DFT results

crystal, symmetry, method, result, observed
orthorhombic ThTaN3(110) surface, #62, DFT-r2SCAN, surface energy 0.99 J/m2, -
tetragonal Zr2TaSi2(201) surface, #127, DFT-r2SCAN, work function 4.20 eV, -
orthorhombic BaPdTl(102) surface, #57, DFT-r2SCAN, surface energy 0.54 J/m2, -
perovskite CaTiO3, #62, DFT-HSE06, calculated least direct gap 3.94 eV, "smallest direct gap = 3.5 eV (orthorhombic perovskite, Gamma-Gamma, approximate)"